Computed values

[HSE06] MgO (Fm-3m), Sc on Mg's site next to a vacancy of Mg, charge +2, spin 3/2, about C2v symmetry, nucleus: O with 5 Mg at 2.13 to 2.23 Å, with the most spin, mean of 2 alike: spin-up minus spin-down p occupation in the atom's PAW sphere = 0.605 electrons